{"compound": "Si", "system": "Ge(Si)–C(i), charge -1, spin 1/2, about Cs symmetry, nucleus: Si with 1 C at 1.80 Å, 2 Si at 2.32 Å and 1 Ge at 2.47 Å, 3.02 Å from the atom with the most spin", "method": "HSE06", "remark": "the isotropic part lacks core polarization", "²⁹Si principal hyperfine coupling constant (smallest in magnitude) [MHz]": -65.5, "middle principal silicon-29 HFC value by magnitude [MHz]": -66.3, "largest-magnitude principal value of the ²⁹Si hyperfine tensor [MHz]": -69.7}
{"compound": "4H-SiC", "system": "Ge(Si)–Va(C), 4H polytype, charge -1, spin 1/2, on the hexagonal site of C and the hexagonal site of Si, about C1 symmetry, nucleus: Si with 4 C at 1.88 to 1.90 Å, 3.09 Å from the atom with the most spin", "method": "HSE06", "remark": "the isotropic part lacks core polarization", "²⁹Si principal hyperfine coupling constant (smallest in magnitude) [MHz]": -28.6, "middle principal silicon-29 HFC value by magnitude [MHz]": -29.5, "largest-magnitude principal value of the ²⁹Si hyperfine tensor [MHz]": -38.4}
{"compound": "α-quartz SiO2", "system": "Si(i), charge +1, spin 1/2, about C1 symmetry, nucleus: Si with 3 O at 1.59 to 1.62 Å and 1 Si at 2.30 Å, 2.3 Å from the atom with the most spin", "method": "HSE06", "remark": "the state is in doubt; the isotropic part lacks core polarization", "²⁹Si principal hyperfine coupling constant (smallest in magnitude) [MHz]": -254, "middle principal silicon-29 HFC value by magnitude [MHz]": -255, "largest-magnitude principal value of the ²⁹Si hyperfine tensor [MHz]": -304}
{"compound": "sinoite (Si2N2O)", "system": "Fe(Si), charge +1, spin 3/2, about C1 symmetry, nucleus: Si with 1 O at 1.61 Å and 3 N at 1.71 to 1.75 Å, 3.04 Å from the atom with the most spin", "method": "HSE06", "remark": "the ground state is unsure; the isotropic part lacks core polarization", "²⁹Si principal hyperfine coupling constant (smallest in magnitude) [MHz]": -6.82, "middle principal silicon-29 HFC value by magnitude [MHz]": -7.26, "largest-magnitude principal value of the ²⁹Si hyperfine tensor [MHz]": -9.77}
{"compound": "beta-Si3N4", "space_group": "P63/m, no. 176", "system": "Zn(Si), charge 0, spin 1, about Cs symmetry, nucleus: Si with 4 N at 1.66 to 1.76 Å, 3.52 Å from the atom with the most spin, mean of 2 alike", "method": "HSE06", "remark": "the isotropic part lacks core polarization", "²⁹Si principal hyperfine coupling constant (smallest in magnitude) [MHz]": 2.60, "middle principal silicon-29 HFC value by magnitude [MHz]": 3.15, "largest-magnitude principal value of the ²⁹Si hyperfine tensor [MHz]": 3.32}